Pt₂CuAl₃ (space group P4̄m2, tetragonal), neutral vacant Al site (next to 4 Pt), cell size N_atoms = 24; HSE06; near-Fermi-level density of states (DOS, window half-width ≈ 0.4 eV): 0.328 states/eV per atom